At the LAK ΔSCF on r2SCAN geometries level, a Ga atom (neighbours O at 1.83, 1.86, 1.87 and 1.93 Å; nearest metal Zn at 2.96 Å; 3.72 Å from the defect) at an O vacancy (charge +2; the missing O was bonded to 1 In and 2 Ga; nearest metals Ga at 1.9 Å, Ga at 2.0 Å, In at 2.6 Å, In at 3.0 Å and Zn at 3.5 Å) in amorphous InGaZnO4 of low density (5.24 g/cm³) (remark: not checked against measurements; a learned potential made the glass; without the cell's charged background, about 0.2 eV higher per unit of positive charge) shows a Ga 2p chemical shift in binding energy, referenced to the average of all Ga sites in the defect-free film of 0.68 eV.